DFT results

gaseous Zn(OH)(dmap) (name: (1-dimethylamino-2-propoxo)(hydroxo)zinc) was studied in B2GP-PLYP-D3(BJ)//ωB97X-D3(BJ) (remark: not checked against measurements; the ion is at best metastable; a dipole-bound anion wouldn't show in this basis), where its adiabatic electron affinity equals -0.23 eV. gaseous AlMe2(NHMe) (name: dimethyl(methylamido)aluminium) was studied in r²SCAN-D4//ωB97X-D3(BJ) (remark: not checked against measurements; the ion is at best metastable), where its adiabatic electron affinity equals -0.15 eV and its anion vertical electron detachment energy (VEDE) equals 0.44 eV. Within B2GP-PLYP-D3(BJ)//ωB97X-D3(BJ), gaseous GeH2(PMe3) (name: dihydrido(trimethylphosphine)germanium) (remark: not checked against measurements; the ion is at best metastable; a dipole-bound anion wouldn't show in this basis) is found to have an EA_ad (anion is a loosely bound fragment complex) of -0.27 eV. gaseous TiCl(NMe2)2 (name: chlorobis(dimethylamido)titanium) was studied in r²SCAN-D4//ωB97X-D3(BJ) (remark: not checked against measurements; a ground state's spin is unsure), where its adiabatic electron affinity equals 0.47 eV and its anion vertical electron detachment energy (VEDE) equals 0.87 eV. gaseous AlBr2(CO) (name: dibromo(carbonyl)aluminium) was studied in ωB97M-V//ωB97X-D3(BJ) (remark: not checked against measurements), where its EA_ad (anion is a loosely bound fragment complex) equals 2.35 eV. Within B2GP-PLYP-D3(BJ)//ωB97X-D3(BJ), gaseous Si(NMe2) (name: (dimethylamido)silicon) (remark: not checked against measurements; a ground state's spin is unsure) is found to have an adiabatic electron affinity of 0.07 eV and an anion vertical electron detachment energy (VEDE) of 0.25 eV. Within B2GP-PLYP-D3(BJ)//ωB97X-D3(BJ), gaseous GeH3(OMe) (name: methoxygermane) (remark: not checked against measurements; the ion is at best metastable) is found to have an adiabatic electron affinity of -0.76 eV and an anion vertical electron detachment energy (VEDE) of 1.05 eV. gaseous GaMe(NH2)2 (name: diamido(methyl)gallium) was studied in ωB97M-V//ωB97X-D3(BJ) (remark: not checked against measurements; the ion is at best metastable), where its adiabatic electron affinity equals -0.38 eV and its anion vertical electron detachment energy (VEDE) equals 0.30 eV. gaseous SiH2Cl (name: chlorosilyl radical) was studied in PBE0-D3(BJ)//ωB97X-D3(BJ) (remark: this method's mean absolute error is over its lab check's limit), where its adiabatic electron affinity equals 1.75 eV. Within ωB97M-V//ωB97X-D3(BJ), gaseous CF3CCHC(O)CF3 (remark: not checked against measurements) is found to have an adiabatic electron affinity of 3.12 eV. gaseous AlH2(NHtBu) (name: (tert-butylamido)dihydridoaluminium) was studied in B2GP-PLYP-D3(BJ)//ωB97X-D3(BJ) (remark: not checked against measurements; the ion is at best metastable), where its adiabatic electron affinity equals -0.18 eV and its anion vertical electron detachment energy (VEDE) equals 0.54 eV. Within ωB97M-V//ωB97X-D3(BJ), gaseous MoH(CO) (name: carbonylhydridomolybdenum) (remark: not checked against measurements; a ground state's spin is unsure) is found to have an adiabatic electron affinity of 0.92 eV and an anion vertical electron detachment energy (VEDE) of 1.26 eV.